When an O vacancy near the interface of orthorhombic HfO2(100) on amorphous SiO2 (5.7 Å into the amorphous SiO2 from interface 1, at a site bonded to 2 Si) is calculated with HISS (remark: one site in one model; includes a wider rearrangement of the stack; the same calculation in HSE06 missed its lab check), the transition level above valence band of orthorhombic HfO2 (+2/0) is 3.06 eV.